compound; symmetry; system; method; remark; result
gallium arsenide (GaAs); No. 216; Bi_As at the (111) intrinsic stacking fault, defect charge of 0; HSE06 on r2SCAN geometries (VASP); not checked against measurements; ΔE_seg (site adjacent to the fault plane, nearest position, negative = segregation favored) -0.031 eV
gaseous TeF4; -; name: tellurium tetrafluoride; binary-encounter-Bethe (BEB) theory on Hartree-Fock orbitals with an ωB97M-V threshold; not checked against measurements; "⟨σ_ion v⟩ for Maxwellian electrons at kT_e = 2 eV 1.9e-17 m³/s; ⟨σ_ion v⟩ for Maxwellian electrons at kT_e = 3 eV 2.8e-16 m³/s; ⟨σ_ion v⟩ for Maxwellian electrons at kT_e = 5 eV 3.1e-15 m³/s; ⟨σ_ion v⟩ for Maxwellian electrons at kT_e = 10 eV 2.7e-14 m³/s"
Re; No. 194; O on an interstitial site at the deformation-type I2 stacking fault on (0001); PBEsol on r2SCAN geometries; not checked against measurements; minimum segregation energy over the fault sites (E_seg < 0 when bound) -0.041 eV
the reaction Hf(N(CH3)2)N* + H* → HfN* + HN(CH3)2* on Hf/N-terminated HfN(100); -; -; RPBE//rev-vdW-DF2; "the program warned about an electronic state; the saddle is only one stage's, and another may be higher; DFT didn't follow the whole path"; transition-state energy relative to the separately adsorbed reactants 1.62 eV